tetragonal KNaHI (#99) by r²SCAN -> calculated minimum direct energy gap 4.268 eV
trigonal Ga3AlIn2N6 (#157), +1.5% uniaxial deformation along [1-100] by mBJ -> calculated minimum direct energy gap 2.325 eV
trigonal BAl5N5P (#156) by HSE03 -> calculated minimum direct energy gap 2.301 eV
LiInS2 (Pna21) by PBE0@PBE -> calculated minimum direct energy gap 4.021 eV [experiment: band gap = 3.6 eV]